DFT results

Q: What does GGA-PBEsol give for SnSiMn6Ge4 (P6/mmm)?
A: The formation energy is -0.14 eV per atom.

Q: What does GGA-PBEsol give for Mn2Pt10AsP (I4/mmm) (magnetic ordering: ferromagnetic)?
A: The formation energy is -0.34 eV per atom.

Q: What does r²SCAN give for TlZnI3 (C2/m) (remark: doubtful: it includes the strain energy of another functional's geometry)?
A: The formation energy is -0.85 eV per atom.

Q: What does PET-OMat-S (machine-learned potential) give for GeSi6C7 (Imm2)?
A: The formation energy is -0.17 eV per atom.

Q: What does LAK give for NbPtS4 (P2/m) (remark: doubtful: it includes the strain energy of another functional's geometry)?
A: The formation energy is -0.68 eV per atom.

Task: estimate the DFT-LDA result for Cu2Ge (P-62m).
Answer: formation energy 0.15 eV per atom

Task: estimate the GGA-PBEsol result for Y3InN (Pm-3m) (remark: doubtful).
Answer: formation energy -1.14 eV per atom

Task: estimate the r²SCAN result for BaLaS2F (P4/nmm).
Answer: formation energy -2.96 eV per atom

Task: estimate the DFT-LDA result for RbBaRhF6 (F-43m).
Answer: formation energy -3.03 eV per atom

Q: What does r²SCAN give for KAuH2S2 (Pm)?
A: The formation energy is -0.43 eV per atom.

Task: estimate the MS1 result for FeCoPt (Pnma) (remark: doubtful: it includes the strain energy of another functional's geometry).
Answer: formation energy -0.17 eV per atom

Q: What does SevenNet-0 (machine-learned potential) give for Li2BeSn (F-43m)?
A: The formation energy is -0.18 eV per atom.

Q: What does DFT-LDA give for TiCuAl (Imma) (remark: doubtful: it includes the strain energy of another functional's geometry)?
A: The formation energy is -0.30 eV per atom.

Q: What does rSCAN give for SrHfS3 (Cmcm) (remark: doubtful: it includes the strain energy of another functional's geometry)?
A: The formation energy is -2.07 eV per atom.

Q: What does PET-OMat-S (machine-learned potential) give for IrCo2NiSi4 (Pmmm)?
A: The formation energy is -0.32 eV per atom.

Q: What does DFT-LDA give for In3GaAs3Sb (Cm)?
A: The formation energy is -0.17 eV per atom.

Task: estimate the GGA-PBEsol result for In5GaP4Sb2 (Cm).
Answer: formation energy -0.13 eV per atom

Q: What does GGA-PBEsol give for RuN4 (P-1)?
A: The formation energy is 0.45 eV per atom.

Task: estimate the r²SCAN result for ZrIrCo4 (F-43m).
Answer: formation energy -0.29 eV per atom

Q: What does r²SCAN give for Zr2SeS (P-3m1)?
A: The formation energy is -1.61 eV per atom.

Task: estimate the DFT-LDA result for InAl4AsPSb3 (P1) (P1 chemical order, 80% hetero-pairs) (remark: doubtful: it includes the strain energy of another functional's geometry).
Answer: formation energy -0.25 eV per atom

Q: What does GGA-PBEsol give for Mo3Zn (Pm-3n)?
A: The formation energy is 0.02 eV per atom.

Task: estimate the r²SCAN result for Cs2Cu2ZrTe4 (C222).
Answer: formation energy -0.92 eV per atom

Task: estimate the AM05 result for Tl4MoS4 (P-43m).
Answer: formation energy -0.29 eV per atom

Q: What does BEEF-vdW give for CsGaSe3 (Cc) (remark: doubtful: it includes the strain energy of another functional's geometry)?
A: The formation energy is -0.82 eV per atom.

Task: estimate the PET-MAD-S 1.6 (machine-learned potential) result for Sn2GeC5 (Amm2).
Answer: formation energy 1.09 eV per atom

Task: estimate the rVV10 result for SnSSe (Pbcm).
Answer: formation energy -0.28 eV per atom

Task: estimate the SevenNet-l3i5 (machine-learned potential) result for CdHg2Zn2Te5 (R3m).
Answer: formation energy -0.34 eV per atom

Task: estimate the r²SCAN result for InZr4TiN4 (Cm).
Answer: formation energy -1.05 eV per atom

Q: What does OFR2 give for Sc2AgMg (Cmcm) (remark: doubtful: it includes the strain energy of another functional's geometry)?
A: The formation energy is -0.15 eV per atom.

Task: estimate the HSE result for WGa8 (I4/mmm).
Answer: formation energy 0.19 eV per atom

Task: estimate the mBEEF result for NbW2Se4Te2 (P3m1) (remark: doubtful: it includes the strain energy of another functional's geometry).
Answer: formation energy -0.41 eV per atom